Simulation summary

crystal	system	method	remark	result
Si(110), with one H on each top Si atom	F atom (in CHF2; bonded to C; one of 2 alike) of reacted CF2 (turned into CHF2 (with H from the slab, on Si)), coverage 0.80 per nm²	PBEsol ΔSCF on r2SCAN+rVV10 geometries	other products may be lower	E$_{B}$(F 1s) (adsorbate-free surface E$_{vac}$ = 0, calibrated to one experimental line) 691.16 eV
TiSi$_{2}$(001) (Strukturbericht C54, clean surface)	F atom (bonded to C, and to Ti of the surface; F-C 1.57 Å, F-surface Ti 2.10 Å; one of 2 alike) of intact adsorbed hexafluorobutadiene, coverage 0.64 per nm²	RPBE ΔSCF on r2SCAN+rVV10 geometries	its lab check passed, but had no case like this; the thin slab distorts; the surface is metastable, as it has a lower form; at best metastable, as a reacted form is lower	E$_{B}$(F 1s) (E$_{F}$ = 0, calibrated to one experimental line) 685.47 eV
clean Ir(111) surface	F atom (in F5Mo; bonded to Mo, and to Ir of the surface; one of 2 alike) of the adsorbed product of the step MoF6 → MoF5* + F*, coverage 0.98 per nm²	RPBE ΔSCF on r2SCAN+rVV10 geometries	its lab check passed, but had no case like this; the product may have lower forms	E$_{B}$(F 1s) (E$_{F}$ = 0, calibrated to one experimental line) 683.02 eV
(0001) face of ruthenium with 25% of its hcp hollows filled by oxygen in a 2×2 superstructure	F atom (bonded to W, and to Ru of the surface; one of 2 alike) of intact adsorbed WF6, coverage 0.99 per nm²	RPBE ΔSCF on r2SCAN+rVV10 geometries	its lab check passed, but had no case like this; partly dissociated, with a bond stretched by over 18%; a bond of the surface opens	E$_{B}$(F 1s) (E$_{F}$ = 0, calibrated to one experimental line) 683.28 eV